Calculated properties

According to r²SCAN molecular dynamics, the recoil ejection of Cl from the surface of Si(111), with one H on each top Si atom, then modified (H replaced by Cl: 2.6 per nm²) (kick along the outward normal to the Cl atom, which has 1 Cl-Si bond to the surface and is outermost, 1.15 nm² cell at 0 K) (remark: this method missed its lab check on differences between elements' cohesive energies; from the kinematics of one elastic head-on hit from behind, so not a sputtering threshold) has a lowest helium ion kinetic energy that can impart the threshold recoil of 13.2 eV, a lowest neon ion kinetic energy that can impart the threshold recoil of 5.19 eV, a lowest argon ion kinetic energy that can impart the threshold recoil of 4.82 eV, a lowest krypton ion kinetic energy that can impart the threshold recoil of 5.74 eV, a lowest xenon ion kinetic energy that can impart the threshold recoil of 7.17 eV and an electron beam energy at the knock-on threshold of 72.4 keV.
At the r²SCAN molecular dynamics level, the recoil ejection of Cl from the surface of Cu(100), with half a layer of Cl in fourfold hollows (c(2×2)) (primary knock-on atom Cl in the topmost position, 4 Cl–Cu bonds to the slab, directed along the normal toward vacuum, 1.01 nm² cell, 0 K) (remark: this method missed its lab check on differences between elements' cohesive energies; the fragment may still share charge with the slab where its flight was stopped; from the kinematics of one elastic head-on hit from behind, so not a sputtering threshold) shows a lowest helium ion kinetic energy that can impart the threshold recoil of 9.76 eV, a lowest neon ion kinetic energy that can impart the threshold recoil of 3.85 eV, a lowest argon ion kinetic energy that can impart the threshold recoil of 3.57 eV, a lowest krypton ion kinetic energy that can impart the threshold recoil of 4.26 eV, a lowest xenon ion kinetic energy that can impart the threshold recoil of 5.32 eV and an electron beam energy at the knock-on threshold of 54.6 keV.